Simulation summary

Crystal	Space group	Case	Theory	Result
ordered LiTaSe0.5S1.5	P3m1	ε = +1.5% along [1-100], all other strain components zero	r2SCAN	energy difference ΔE with respect to the unstrained lattice 2.305 meV atom⁻¹; applied uniaxial stress (σ > 0 for tension) 2.979 GPa
ordered Cd0.625Hg0.375S	P3m1	-2% (0001) biaxial strain	PBEsol	energy difference ΔE with respect to the unstrained lattice 5.964 meV atom⁻¹; mean in-plane stress (negative in compression) -1.925 GPa